HSE06 run on GeO, 2D form finished: conduction band minimum below the vacuum level = 2.98 eV
HSE03 run on Bi2Te3, 2D form, -1% biaxial strain in its plane finished: conduction band minimum below the vacuum level = 4.14 eV
PBE run on ordered W0.5Mo0.5Se2, 2D form finished: conduction band minimum below the vacuum level = 3.75 eV
PBEsol run on ordered AlTe0.5Se0.5, 2D form (remark: doubtful) finished: conduction band minimum below the vacuum level = 3.73 eV